Calculations on interstitial H in marcasite-type FeSe2 (Pnnm) with r2SCAN with HSE06 band edges yield a zero phonon line (hole capture at charge -1) of 0.81 eV, a relaxation energy (hole capture at charge -1) of 0.11 eV, a mean phonon energy (hole capture at charge -1) of 42 meV, a lower bound on the Huang Rhys factor (hole capture at charge -1) of 2.6, a classical barrier to nonradiative capture (hole capture at charge -1) of 1.13 eV and an emission peak if radiative (hole capture at charge -1) of 0.70 eV.
With r2SCAN+rVV10, we obtain for RbNbOBr2Cl2 (C2, No. 5) a volume of 27.0 Å³/atom.
Calculations on the (10-11) facet of Pr3TiSb5 (P6_3/mcm, No. 193) (top layer a half-occupied layer of TiSb2, then Pr) with r2SCAN+rVV10 yield a work function of 4.25 eV.
With r2SCAN with HSE06 band edges, we obtain for the point defect Pm_{Mg} in magnesium diselenite (MgSe2O5) (Pbcn, No. 60) (remark: further charges may be stable; 4f levels left out) a transition level above valence band (+1/-1) of 2.96 eV and a transition level below conduction band (+1/-1) of 1.43 eV.